Relaxed structures from a DFT study of these cases:
- N on O's site with added H near the interface of amorphous Al2O3 on bixbyite In2O3(001)
- N on O's site near the interface of amorphous Al2O3 on bixbyite In2O3(001)

They can include metastable forms and reference structures, such as a clean host or a free molecule. Learned potentials proposed many of the starting structures, and made any amorphous part.

A periodic cell (Al44HIn48NO137, charge +6), relaxed in r2SCAN:
231
Lattice="10.1571 0 0 0 10.1571 0 0 0 26.5713" pbc="T T T"
O 1.604 1.092 0.009
O 6.534 3.989 0.189
O 2.022 4.563 0.349
O 3.916 9.474 0.277
In 0.025 5.057 0.737
In 2.706 7.815 0.744
In 7.525 7.749 1.033
In 0.178 9.788 0.961
In 5.329 0.564 1.146
In 7.928 2.685 1.053
In 5.246 5.379 1.12
In 2.712 2.746 1.206
O 9.331 1.214 2.049
O 0.976 6.404 2.065
O 6.288 9.107 2.089
O 3.93 6.823 2.194
O 1.687 9.087 2.311
O 8.829 4.149 2.402
O 9.005 8.642 2.404
O 3.73 1.262 2.547
O 4.212 4.088 2.461
O 6.708 6.329 2.451
O 6.57 1.738 2.596
O 1.61 3.439 2.907
In 2.507 5.325 2.954
In 7.825 0.094 3.232
In 9.963 2.663 3.537
In 0.402 7.752 3.521
In 5.464 7.788 3.526
In 5.005 2.571 3.659
In 2.593 0.059 3.816
In 7.825 5.261 3.879
O 1.241 1.497 4.723
O 3.999 8.796 4.714
O 8.704 1.259 4.81
O 1.878 6.138 4.832
O 9.125 6.792 4.765
O 6.755 9.251 4.821
O 6.288 3.758 4.861
O 6.358 6.548 5.13
O 1.206 8.979 5.13
O 9.171 4.015 5.188
O 4.073 1.597 5.36
In 0.035 0.367 6.108
In 2.376 2.519 6.087
In 7.791 2.663 6.113
In 0.153 5.558 6.109
In 2.677 7.692 6.063
In 7.766 7.829 6.116
In 5.205 10.004 6.144
In 5.513 5.107 6.273
O 6.359 1.36 7.169
O 1.379 4.012 7.15
O 4.054 6.204 7.192
O 9.137 9.093 7.181
O 1.575 1.145 7.521
O 6.887 4.16 7.532
O 8.714 6.347 7.505
O 1.278 6.847 7.543
O 3.598 9.095 7.473
O 9.056 1.724 7.627
O 6.37 8.762 7.568
O 4.046 3.373 7.954
In 7.739 0.109 8.419
In 2.477 5.43 8.519
N 3.311 2.692 8.731
In 9.875 7.754 8.738
In 4.872 7.867 8.746
In 0.426 2.671 8.765
In 6.064 2.701 8.8
In 2.449 10.076 8.979
In 7.823 5.311 9.123
O 3.982 2.04 9.574
O 6.411 6.906 9.829
O 9.072 3.622 9.915
O 3.609 6.53 9.919
O 1.254 8.644 9.902
O 6.768 1.203 10.049
O 1.63 4.141 9.984
O 8.708 9.198 9.952
O 1.269 1.297 10.314
O 6.415 4.151 10.294
O 9.181 6.443 10.343
O 4.029 9.383 10.281
In 5.258 5.715 11.242
In 7.725 7.803 11.348
In 7.748 2.742 11.439
In 0.071 4.903 11.367
In 2.672 7.874 11.358
In 0.057 9.97 11.358
In 5.194 0.515 11.526
In 2.423 2.592 11.522
O 4.051 3.989 11.772
H 4.825 3.376 11.944
O 1.228 6.448 12.326
O 6.322 9.177 12.338
O 9.064 1.338 12.449
O 5.99 2.245 12.481
O 6.787 6.352 12.619
O 1.665 9.217 12.637
O 8.754 4.113 12.715
O 4.032 6.84 12.657
O 9.115 8.711 12.69
O 3.539 1.311 12.815
O 1.293 3.703 12.822
In 2.665 5.334 13.424
In 7.755 10.148 13.631
In 0.423 7.693 13.886
In 5.516 7.634 14.032
In 9.996 2.705 14.056
In 7.848 5.261 14.235
In 2.544 0.018 14.312
In 4.814 2.55 14.281
O 3.796 4.262 14.711
O 8.962 6.897 14.91
O 4.195 9.046 14.942
O 7.007 8.786 14.964
O 6.079 1.041 15.058
O 1.158 1.433 15.113
O 8.794 1.08 15.247
O 6.689 3.491 15.163
O 2.18 6.341 15.241
O 6.1 6.038 15.298
O 9.298 4.082 15.447
O 1.123 8.946 15.412
Al 7.383 1.987 15.832
Al 4.922 0.08 16.025
O 3.582 1.353 16.038
Al 8.091 7.984 16.037
Al 0.063 0.142 16.172
Al 3.127 4.92 16.293
O 1.646 3.893 16.386
Al 6.125 4.684 16.391
Al 2.01 2.129 16.741
Al 0.065 4.717 16.822
Al 1.751 7.229 16.764
O 9.194 9.03 16.957
O 4.641 4.039 17.092
O 0.187 6.457 17.248
O 7.122 7.527 17.399
O 7.567 4.812 17.454
O 5.653 9.897 17.537
O 0.759 1.068 17.551
O 7.336 2.051 17.561
O 3.011 6.141 17.623
O 1.502 8.523 17.982
O 9.847 3.897 18.422
Al 9.906 8.12 18.414
O 2.486 2.817 18.479
Al 8.081 3.372 18.547
Al 7.597 6.246 18.485
Al 4.208 3.22 18.612
Al 5.939 8.32 18.557
Al 6.531 0.828 18.717
O 4.22 8.103 18.947
Al 0.804 0.714 19.319
Al 2.645 8.746 19.303
O 5.029 1.799 19.353
Al 3.699 6.348 19.357
O 6.117 6.54 19.353
Al 1.174 3.566 19.506
O 8.902 6.944 19.489
O 6.879 9.427 19.577
O 9.798 9.53 19.633
O 6.939 3.94 19.738
O 4.269 4.585 19.692
O 2.505 0.276 19.756
O 7.756 1.507 19.971
O 2.176 7.259 20.125
O 0.355 2.168 20.254
O 1.889 4.73 20.64
Al 5.947 5.299 20.64
Al 8.273 9.876 20.654
Al 3.978 1.02 20.771
Al 6.555 2.578 20.934
O 4.356 6.301 21.217
Al 8.541 6.821 21.291
O 3.137 2.445 21.538
Al 3.681 4.245 21.534
Al 1.558 6.307 21.464
O 5.599 1.214 21.712
Al 9.391 2.299 21.69
O 5.484 3.926 21.799
O 7.289 5.718 21.76
O 7.891 8.418 21.781
O 3.763 9.475 21.765
O 9.18 0.557 22.032
O 10.031 6.146 22.009
O 7.847 2.988 22.101
Al 4.005 7.715 22.203
O 0.285 3.388 22.657
O 2.369 7.286 22.759
O 1.508 0.954 22.971
Al 1.981 2.811 22.969
Al 6.94 4.234 23.075
O 2.878 4.464 23.139
Al 2.952 10.138 23.176
Al 6.921 8.339 23.298
Al 0.029 0.044 23.376
Al 9.969 4.963 23.408
Al 5.725 1.2 23.459
O 5.214 7.754 23.509
O 0.127 8.525 23.891
O 6.882 10.037 23.964
O 4.099 0.937 24.11
O 6.187 2.726 24.169
O 8.425 4.699 24.154
O 6.072 5.354 24.175
O 7.93 7.402 24.37
Al 1.745 7.644 24.447
O 0.886 5.798 24.592
O 2.515 9.296 24.618
O 9.521 0.998 24.783
O 1.794 3.011 24.773
Al 4.864 6.431 24.867
Al 2.462 4.782 25.077
Al 7.474 5.838 25.177
Al 7.923 0.352 25.323
O 3.149 6.794 25.349
Al 9.428 7.792 25.315
Al 0.5 2.161 25.573
Al 5.349 3.263 25.606
Al 3.228 0.464 25.697
O 4.229 4.643 25.683
O 6.048 6.779 26.261
O 0.858 8.039 26.273
O 8.594 9.139 26.265
O 6.976 1.172 26.498
O 4.246 2.005 26.453
O 9.64 3.192 26.515
O 8.758 6.368 26.454

A periodic cell (Al44HIn48NO137, charge +4), relaxed in r2SCAN:
231
Lattice="10.1571 0 0 0 10.1571 0 0 0 26.5713" pbc="T T T"
O 6.517 3.944 0.222
O 2.013 4.566 0.299
O 3.907 9.439 0.272
In 0.033 5.004 0.821
In 2.687 7.783 0.782
In 0.199 9.776 0.992
In 7.929 2.65 1.085
In 5.253 5.354 1.139
In 7.551 7.715 1.053
In 5.32 0.523 1.159
In 2.713 2.747 1.181
O 9.341 1.193 2.059
O 1.028 6.423 2.055
O 6.296 9.067 2.087
O 3.948 6.784 2.191
O 1.709 9.1 2.348
O 8.82 4.119 2.42
O 9.033 8.606 2.413
O 3.711 1.251 2.521
O 4.197 4.053 2.479
O 6.724 6.295 2.459
O 6.568 1.684 2.603
O 1.504 3.489 2.748
In 2.519 5.303 2.993
In 7.84 0.051 3.249
In 10 2.629 3.591
In 0.438 7.736 3.561
In 5.491 7.743 3.555
In 4.998 2.512 3.671
In 2.628 0.075 3.892
In 7.831 5.229 3.913
O 4.007 8.71 4.714
O 8.751 1.22 4.792
O 1.336 1.588 4.802
O 1.868 6.12 4.834
O 9.16 6.749 4.777
O 6.786 9.167 4.81
O 6.277 3.696 4.854
O 1.239 8.979 5.147
O 9.155 3.988 5.187
O 6.381 6.468 5.152
O 4.085 1.429 5.304
In 0.068 0.368 6.121
In 7.809 2.618 6.117
In 2.674 7.64 6.117
In 7.791 7.766 6.146
In 0.168 5.496 6.165
In 5.231 9.919 6.161
In 2.547 2.423 6.34
In 5.5 5.017 6.289
O 6.429 1.285 7.07
O 1.301 3.939 7.174
O 4.065 6.133 7.186
O 9.174 9.045 7.159
O 1.5 1.076 7.543
O 6.882 4.104 7.54
O 8.733 6.301 7.519
O 3.619 9.031 7.462
O 9.053 1.7 7.622
O 1.342 6.723 7.594
O 6.388 8.691 7.578
O 3.793 3.192 8.033
In 7.766 0.076 8.39
In 2.602 5.185 8.525
In 5.96 2.63 8.721
In 9.954 7.719 8.735
N 3.965 1.838 8.84
In 0.411 2.634 8.78
In 4.859 7.796 8.754
In 2.563 0.015 8.982
In 7.807 5.273 9.134
O 6.43 6.861 9.822
O 9.079 3.644 9.886
O 3.635 6.422 9.942
O 1.315 8.675 9.871
O 8.748 9.172 9.916
O 6.827 1.198 9.983
O 1.631 4.084 10.036
O 4.071 2.166 10.216
O 1.253 1.296 10.308
O 6.373 4.078 10.3
O 9.191 6.436 10.335
O 4.06 9.281 10.264
In 5.3 5.733 11.294
In 7.743 7.823 11.315
In 2.68 7.861 11.328
In 0.099 9.973 11.319
In 5.189 0.525 11.412
In 7.807 2.713 11.355
H 4.773 3.459 11.401
In 0.1 4.914 11.355
In 2.432 2.592 11.515
O 4.316 3.962 12.104
O 1.209 6.485 12.344
O 6.267 9.125 12.256
O 9.205 1.392 12.389
O 6.39 1.838 12.642
O 6.827 6.392 12.622
O 1.696 9.236 12.644
O 8.751 4.137 12.684
O 4.025 6.856 12.675
O 9.088 8.791 12.661
O 1.342 3.737 12.839
O 3.603 1.344 12.866
In 7.669 0.15 13.478
In 2.644 5.385 13.469
In 0.391 7.79 13.854
In 4.925 2.716 13.997
In 9.961 2.755 14.02
In 5.51 7.748 13.999
In 7.88 5.335 14.214
In 2.536 0.093 14.334
O 3.799 4.294 14.747
O 8.933 7.005 14.909
O 6.994 8.956 14.892
O 4.16 9.076 14.999
O 1.079 1.482 15.117
O 6.723 3.577 15.108
O 5.858 1.221 15.186
O 8.698 1.157 15.202
O 6.088 6.126 15.266
O 2.154 6.367 15.268
O 9.354 4.21 15.402
O 1.093 8.995 15.423
Al 7.279 2.019 15.825
Al 8.028 8.112 15.979
Al 4.784 0.174 16.091
Al 10.155 0.219 16.137
O 3.375 1.245 16.242
Al 6.077 4.744 16.318
Al 3.122 4.961 16.307
O 1.645 3.939 16.436
Al 1.753 7.317 16.743
Al 1.932 2.155 16.78
Al 0.085 4.802 16.805
O 9.146 9.101 16.945
O 4.64 4.083 17.11
O 0.192 6.536 17.261
O 7.066 7.614 17.349
O 7.519 4.881 17.408
O 5.648 9.966 17.537
O 0.64 1.134 17.563
O 7.341 2.105 17.567
O 3.042 6.22 17.613
O 1.475 8.589 17.986
O 9.823 3.98 18.409
Al 7.522 6.321 18.417
Al 9.873 8.156 18.369
O 2.446 2.843 18.518
Al 8.058 3.479 18.476
Al 5.897 8.405 18.506
Al 4.174 3.241 18.603
Al 6.536 0.866 18.717
O 4.202 8.199 18.95
Al 0.754 0.741 19.308
Al 3.777 6.412 19.325
O 6.009 6.53 19.264
Al 2.609 8.783 19.309
O 5.016 1.833 19.367
O 8.824 6.983 19.445
Al 1.133 3.604 19.507
O 6.859 9.435 19.568
O 9.768 9.539 19.635
O 6.928 3.948 19.719
O 4.236 4.6 19.701
O 2.455 0.309 19.777
O 7.724 1.485 20.011
O 2.188 7.273 20.108
O 0.305 2.202 20.24
Al 5.925 5.303 20.608
O 1.857 4.737 20.667
Al 8.244 9.89 20.653
Al 3.954 1.039 20.765
Al 6.53 2.586 20.919
O 4.377 6.341 21.203
Al 8.518 6.842 21.25
Al 1.549 6.336 21.437
O 3.117 2.455 21.544
Al 3.655 4.253 21.521
O 5.572 1.228 21.72
Al 9.358 2.31 21.678
O 7.267 5.741 21.716
O 5.468 3.942 21.787
O 7.872 8.43 21.78
O 3.75 9.489 21.759
O 9.169 0.566 22.035
O 10.011 6.175 21.97
O 7.819 3.003 22.092
Al 4.005 7.732 22.203
O 0.262 3.4 22.641
O 2.366 7.295 22.742
O 1.496 0.962 22.973
Al 1.958 2.824 22.962
Al 6.92 4.246 23.062
O 2.878 4.467 23.14
Al 2.944 10.153 23.171
Al 6.918 8.341 23.305
Al 0.018 0.05 23.376
Al 9.961 4.988 23.377
Al 5.721 1.205 23.462
O 5.209 7.765 23.518
O 0.125 8.533 23.893
O 6.88 10.04 23.968
O 4.096 0.933 24.114
O 8.42 4.716 24.123
O 6.176 2.735 24.169
O 6.079 5.373 24.163
O 7.936 7.413 24.378
Al 1.748 7.64 24.437
O 0.883 5.828 24.546
O 2.52 9.288 24.6
O 9.508 0.997 24.783
O 1.768 3.018 24.758
Al 4.865 6.421 24.879
Al 2.457 4.792 25.062
Al 7.484 5.846 25.171
Al 7.923 0.335 25.339
O 3.147 6.781 25.338
Al 9.444 7.784 25.327
Al 0.488 2.159 25.573
Al 5.344 3.237 25.623
Al 3.224 0.439 25.699
O 4.238 4.63 25.675
O 6.063 6.752 26.267
O 0.871 8.047 26.272
O 8.603 9.126 26.278
O 4.243 1.978 26.449
O 6.962 1.155 26.501
O 9.618 3.179 26.514
O 8.782 6.343 26.455
O 1.603 1.083 26.561

A periodic cell (Al44HIn48NO137, charge +6, net moment 2 μB), relaxed in r2SCAN:
231
Lattice="10.1571 0 0 0 10.1571 0 0 0 26.5713" pbc="T T T"
O 6.652 4.114 0.087
O 2.167 4.575 0.239
O 3.938 9.426 0.263
In 0.135 5.066 0.722
In 2.673 7.797 0.786
In 0.192 9.8 0.959
In 7.99 2.731 1.062
In 5.272 5.401 1.134
In 7.572 7.755 1.073
In 5.335 0.541 1.165
In 2.734 2.744 1.177
O 9.351 1.241 2.03
O 1.094 6.45 1.996
O 6.329 9.123 2.09
O 3.967 6.824 2.201
O 1.711 9.133 2.311
O 4.239 4.077 2.429
O 8.858 4.182 2.395
O 6.727 6.336 2.444
O 9.052 8.657 2.403
O 3.743 1.287 2.535
O 6.593 1.756 2.553
O 1.531 3.531 2.721
In 2.56 5.332 2.992
In 7.864 0.118 3.247
In 0.457 7.757 3.524
In 9.998 2.698 3.569
In 5.499 7.808 3.552
In 5.041 2.569 3.666
In 2.605 0.13 3.848
In 7.848 5.278 3.891
O 9.159 6.816 4.744
O 4.019 8.829 4.683
O 8.745 1.296 4.795
O 1.316 1.639 4.774
O 6.308 3.771 4.845
O 1.861 6.2 4.789
O 6.785 9.258 4.808
O 6.41 6.55 5.118
O 1.229 9.059 5.097
O 9.174 4.043 5.187
O 4.1 1.577 5.335
In 0.072 0.424 6.124
In 7.809 2.683 6.141
In 0.146 5.581 6.133
In 2.688 7.767 6.051
In 7.801 7.843 6.129
In 5.232 10.004 6.158
In 2.501 2.521 6.256
In 5.543 5.12 6.277
O 6.385 1.371 7.131
O 4.084 6.301 7.058
O 1.338 4.027 7.19
O 9.171 9.113 7.159
O 1.577 1.139 7.545
O 6.862 4.143 7.546
O 8.719 6.346 7.508
O 1.287 6.897 7.481
O 3.634 9.137 7.461
O 9.083 1.742 7.618
O 6.402 8.765 7.566
O 3.933 3.54 8.026
In 7.76 0.135 8.404
In 2.575 5.476 8.366
In 9.896 7.767 8.748
In 0.457 2.672 8.781
In 5.886 2.685 8.762
In 4.902 7.884 8.763
N 3.181 2.808 8.933
In 2.541 10.149 9.012
In 7.804 5.283 9.134
O 3.949 1.82 9.416
O 3.611 6.56 9.845
O 6.389 6.824 9.817
O 9.136 3.648 9.903
O 1.273 8.707 9.885
O 8.702 9.203 9.93
O 6.743 1.214 9.99
O 1.576 4.584 10.028
O 1.294 1.375 10.345
O 6.398 4.057 10.312
O 9.144 6.461 10.335
O 4.053 9.325 10.29
H 2.403 4.588 10.599
In 5.203 5.608 11.251
In 7.69 7.775 11.336
In 2.663 7.864 11.343
In 0.064 9.976 11.341
In 7.779 2.696 11.369
In 5.234 0.475 11.45
In 10.135 4.958 11.452
In 2.48 2.474 11.684
O 3.663 4.195 11.668
O 6.277 9.087 12.286
O 9.145 1.351 12.392
O 1.184 6.48 12.356
O 6.755 6.304 12.599
O 4.021 6.867 12.635
O 1.678 9.259 12.632
O 6.352 1.837 12.666
O 8.667 4.096 12.708
O 9.072 8.745 12.657
O 1.206 3.658 12.791
O 3.678 1.26 12.86
In 2.671 5.297 13.354
In 7.662 0.09 13.527
In 0.36 7.734 13.85
In 9.933 2.694 14.043
In 5.492 7.669 13.995
In 4.943 2.595 14.117
In 7.822 5.286 14.228
In 2.541 10.151 14.363
O 3.772 4.173 14.665
O 8.908 6.939 14.899
O 6.981 8.868 14.903
O 4.166 9.013 15.012
O 1.092 1.393 15.092
O 5.929 1.108 15.219
O 8.719 1.097 15.218
O 6.705 3.509 15.153
O 2.202 6.283 15.222
O 6.046 6.056 15.274
O 9.302 4.134 15.415
O 1.102 8.891 15.429
Al 7.317 1.972 15.86
Al 8.027 8.046 15.996
Al 0.012 0.149 16.144
Al 4.809 0.09 16.114
O 3.418 1.224 16.185
Al 3.095 4.906 16.239
O 1.625 3.867 16.384
Al 6.078 4.7 16.353
Al 1.732 7.254 16.692
Al 1.947 2.105 16.751
Al 0.072 4.741 16.786
O 9.153 9.045 16.947
O 4.609 4.04 17.067
O 0.169 6.481 17.219
O 7.51 4.838 17.435
O 7.069 7.557 17.367
O 0.666 1.083 17.548
O 7.338 2.056 17.593
O 2.952 6.121 17.608
O 5.603 9.892 17.598
O 1.491 8.526 17.96
O 9.819 3.936 18.4
Al 7.587 6.285 18.436
Al 9.9 8.115 18.377
O 2.444 2.812 18.496
Al 8.055 3.433 18.501
Al 4.167 3.219 18.576
Al 5.905 8.315 18.575
Al 6.524 0.819 18.733
O 4.186 8.06 18.969
Al 0.767 0.72 19.3
Al 3.587 6.322 19.33
Al 2.615 8.749 19.284
O 5.02 1.831 19.364
O 6.166 6.573 19.391
Al 1.128 3.577 19.48
O 8.894 6.934 19.47
O 6.865 9.409 19.594
O 9.785 9.52 19.628
O 2.477 0.283 19.738
O 6.941 3.946 19.747
O 4.252 4.591 19.66
O 7.732 1.474 20.02
O 2.119 7.277 20.136
O 0.316 2.179 20.244
O 1.858 4.745 20.612
Al 5.913 5.3 20.61
Al 8.266 9.863 20.645
Al 3.934 1.034 20.743
Al 6.512 2.569 20.907
O 4.305 6.281 21.209
Al 8.488 6.795 21.258
O 3.097 2.455 21.524
Al 3.642 4.263 21.496
Al 1.5 6.306 21.463
O 5.548 1.209 21.702
Al 9.321 2.291 21.653
O 3.72 9.477 21.746
O 5.439 3.928 21.784
O 7.21 5.731 21.815
O 7.904 8.402 21.784
O 9.155 0.552 22.038
O 9.969 6.12 22.008
O 7.793 2.994 22.094
Al 3.952 7.721 22.147
O 0.216 3.372 22.662
O 2.328 7.286 22.758
Al 1.928 2.807 22.921
O 1.492 0.942 22.974
Al 6.863 4.225 23.05
O 2.82 4.484 23.093
Al 2.938 10.134 23.17
Al 6.951 8.348 23.287
Al 0.006 0.044 23.373
Al 5.714 1.185 23.432
Al 9.883 4.947 23.411
O 5.208 7.822 23.452
O 0.07 8.521 23.898
O 6.889 10.043 23.965
O 4.107 0.898 24.123
O 6.178 2.724 24.128
O 8.314 4.701 24.157
O 5.896 5.35 24.237
O 7.843 7.349 24.417
Al 1.702 7.633 24.447
O 0.843 5.775 24.582
O 2.508 9.267 24.606
O 1.811 2.997 24.727
O 9.52 1.008 24.794
Al 4.884 6.697 24.847
Al 2.479 4.776 24.952
Al 7.912 0.394 25.326
Al 7.41 5.749 25.304
O 3.16 6.745 25.312
Al 9.371 7.783 25.317
Al 0.529 2.159 25.547
O 4.298 4.505 25.609
Al 3.235 0.419 25.692
Al 5.475 3.116 25.664
O 6.013 6.824 26.282
O 0.842 8.029 26.252
O 8.56 9.166 26.269
O 6.929 1.317 26.424
O 4.282 1.972 26.474
O 9.703 3.228 26.494
O 8.761 6.355 26.484
O 1.632 1.086 26.555

A periodic cell (Al44HIn48NO137, charge +6), relaxed in HSE06:
231
Lattice="10.1571 0 0 0 10.1571 0 0 0 26.5713" pbc="T T T"
O 1.579 1.118 0.01
O 6.465 3.963 0.238
O 1.99 4.566 0.323
O 3.893 9.523 0.292
In 0.003 5.059 0.725
In 2.715 7.849 0.704
In 0.151 9.803 0.944
In 7.904 2.689 1.047
In 7.504 7.769 1.017
In 5.231 5.402 1.125
In 5.311 0.598 1.15
In 2.695 2.775 1.202
O 9.313 1.226 2.048
O 0.911 6.377 2.089
O 6.272 9.128 2.078
O 3.901 6.849 2.176
O 1.653 9.084 2.273
O 8.795 4.146 2.402
O 6.69 6.36 2.443
O 8.974 8.669 2.396
O 4.186 4.13 2.478
O 3.718 1.304 2.577
O 6.539 1.749 2.605
O 1.582 3.462 2.879
In 2.475 5.35 2.95
In 7.806 0.12 3.228
In 9.952 2.681 3.518
In 0.361 7.766 3.491
In 5.454 7.827 3.513
In 2.546 0.066 3.748
In 4.999 2.623 3.665
In 7.823 5.291 3.857
O 1.252 1.514 4.71
O 3.99 8.883 4.676
O 8.713 1.29 4.799
O 6.324 3.81 4.841
O 1.872 6.162 4.827
O 9.105 6.814 4.757
O 6.739 9.291 4.824
O 6.361 6.595 5.106
O 1.185 9.008 5.072
O 9.19 4.043 5.188
O 4.129 1.78 5.453
In 2.675 7.759 6.003
In 0.031 0.386 6.086
In 2.345 2.532 6.087
In 7.806 2.697 6.1
In 0.139 5.601 6.095
In 7.754 7.86 6.108
In 5.198 10.056 6.142
In 5.541 5.15 6.244
O 6.387 1.393 7.144
O 4.066 6.277 7.072
O 1.395 4.031 7.188
O 9.132 9.118 7.15
O 3.608 9.132 7.441
O 1.553 1.173 7.519
O 6.862 4.188 7.536
O 8.705 6.37 7.512
O 1.246 6.932 7.466
O 9.053 1.752 7.621
O 6.369 8.799 7.567
In 7.749 0.129 8.393
O 4.027 3.753 8.419
In 2.514 5.582 8.386
In 9.859 7.785 8.733
In 0.435 2.671 8.754
In 6.067 2.711 8.778
N 3.328 2.808 8.816
In 4.895 7.912 8.76
In 2.482 10.114 8.961
In 7.813 5.318 9.135
O 3.996 1.825 9.164
O 6.373 6.833 9.824
O 9.151 3.66 9.903
O 3.591 6.629 9.852
O 1.249 8.708 9.875
O 8.695 9.212 9.921
O 6.758 1.215 10.017
O 1.627 4.534 10.008
O 1.358 1.408 10.317
O 6.446 4.075 10.341
O 9.154 6.468 10.339
O 4.038 9.401 10.263
H 2.453 4.546 10.597
In 5.202 5.618 11.255
In 7.69 7.77 11.344
In 0.07 9.987 11.326
In 7.806 2.711 11.414
In 0.01 4.968 11.438
In 2.673 7.898 11.357
In 5.256 0.459 11.48
O 3.637 4.199 11.608
In 2.449 2.472 11.763
O 6.294 9.08 12.289
O 9.177 1.361 12.387
O 1.198 6.493 12.382
O 6.751 6.301 12.598
O 4.027 6.864 12.634
O 9.076 8.759 12.63
O 1.698 9.303 12.589
O 6.375 1.823 12.681
O 8.698 4.121 12.707
O 1.207 3.693 12.807
O 3.704 1.272 12.851
In 2.688 5.318 13.382
In 7.68 0.08 13.538
In 0.335 7.756 13.842
In 5.505 7.647 14.017
In 9.948 2.702 14.059
In 4.963 2.561 14.162
In 7.828 5.274 14.236
In 2.539 10.151 14.369
O 3.77 4.131 14.645
O 8.914 6.924 14.879
O 7.008 8.838 14.889
O 4.188 9.024 14.97
O 1.112 1.433 15.085
O 5.959 1.082 15.228
O 8.731 1.092 15.206
O 6.716 3.487 15.163
O 6.057 6.016 15.27
O 2.291 6.267 15.277
O 1.042 8.978 15.326
O 9.295 4.111 15.418
Al 7.337 1.957 15.875
Al 8.049 8.026 15.997
Al 4.823 0.068 16.111
Al 0.018 0.15 16.127
O 3.435 1.209 16.147
Al 3.127 4.842 16.256
O 1.629 3.843 16.374
Al 6.108 4.677 16.378
Al 1.965 2.087 16.749
Al 0.065 4.683 16.801
Al 1.773 7.09 16.804
O 9.173 9.029 16.934
O 4.634 3.996 17.064
O 0.169 6.416 17.207
O 7.09 7.526 17.357
O 0.7 1.05 17.537
O 7.537 4.811 17.453
O 7.355 2.028 17.6
O 5.611 9.866 17.591
O 2.963 6.008 17.674
O 1.515 8.465 17.924
O 9.834 3.893 18.41
Al 7.617 6.27 18.444
Al 9.908 8.131 18.374
O 2.464 2.798 18.485
Al 8.071 3.392 18.528
Al 4.188 3.198 18.6
Al 5.923 8.286 18.572
Al 6.52 0.8 18.745
O 4.199 8.018 18.932
Al 0.793 0.712 19.302
Al 2.64 8.722 19.262
O 5.014 1.787 19.358
Al 3.613 6.287 19.382
O 6.184 6.547 19.378
Al 1.162 3.563 19.495
O 8.922 6.948 19.454
O 6.884 9.39 19.576
O 9.804 9.52 19.61
O 2.494 0.248 19.729
O 4.294 4.561 19.682
O 6.948 3.904 19.75
O 7.734 1.454 20.024
O 2.141 7.272 20.127
O 0.337 2.165 20.237
O 1.903 4.75 20.597
Al 5.955 5.279 20.616
Al 8.278 9.855 20.645
Al 3.954 1.018 20.764
Al 6.542 2.558 20.944
O 4.323 6.279 21.204
Al 8.53 6.809 21.255
O 3.115 2.448 21.522
Al 3.683 4.242 21.524
Al 1.552 6.307 21.464
O 5.559 1.218 21.723
Al 9.363 2.28 21.669
O 5.48 3.926 21.802
O 7.293 5.699 21.752
O 7.893 8.402 21.774
O 3.748 9.476 21.767
O 9.194 0.537 22.025
O 10.023 6.142 21.986
O 7.826 2.961 22.122
Al 3.993 7.71 22.183
O 0.262 3.388 22.621
O 2.363 7.291 22.755
Al 1.954 2.815 22.945
O 1.507 0.958 22.975
Al 6.938 4.238 23.066
O 2.847 4.465 23.113
Al 2.95 10.141 23.18
Al 6.913 8.345 23.28
Al 0.031 0.049 23.379
Al 9.963 4.965 23.383
Al 5.708 1.211 23.463
O 5.212 7.739 23.483
O 0.128 8.532 23.895
O 6.865 10.043 23.957
O 4.086 0.945 24.121
O 8.425 4.717 24.143
O 6.17 2.729 24.186
O 6.075 5.35 24.181
O 7.923 7.43 24.368
Al 1.739 7.652 24.436
O 0.881 5.808 24.568
O 2.502 9.311 24.626
O 1.756 3.024 24.75
O 9.508 1.001 24.782
Al 4.853 6.422 24.857
Al 2.432 4.781 25.055
Al 7.477 5.87 25.148
Al 7.907 0.357 25.314
O 3.146 6.823 25.347
Al 9.426 7.804 25.312
Al 0.475 2.178 25.567
Al 5.318 3.285 25.603
Al 3.204 0.494 25.696
O 4.201 4.665 25.653
O 6.037 6.779 26.256
O 0.848 8.044 26.278
O 8.587 9.147 26.26
O 8.745 6.381 26.445
O 6.97 1.161 26.509
O 4.215 2.03 26.461
O 9.609 3.201 26.514
